Simulation summary

polar Pca2₁ phase of HfO2 with 12.5 cat.% Ti, stress-free, Hf28Ti4O64 SQS supercell, one configuration | HSE06 hybrid DFT (remark: not checked against measurements) | B_H 137 GPa | VRH shear modulus 99 GPa
polar orthorhombic (Pca21) HfO2 with Al on 6.25% of the cation sites, Sc on 6.25% of the cation sites and compensating vacancies on 3.12% of the O sites, stress-free, one quasi-random Hf28Al2Sc2O62 cell | r2SCAN+rVV10 (remark: not checked against measurements; uncertain, as one strain is very soft) | B_H 191 GPa | VRH shear modulus 74 GPa
polar Pca2₁ phase of ZrO2 with 12.5 cat.% Sn, stress-free, Zr28Sn4O64 SQS supercell, one configuration | DFT-LDA (remark: not checked against measurements) | B_H 201 GPa | VRH shear modulus 105 GPa
polar orthorhombic (Pca21) Hf0.5Zr0.5O2 with Ta on 6.25% of the cation sites and N on 3.12% of the anion sites, stress-free, Hf15Zr15Ta2O62N2 SQS supercell, one configuration | HSE06 hybrid DFT (remark: not checked against measurements) | B_H 215 GPa | VRH shear modulus 114 GPa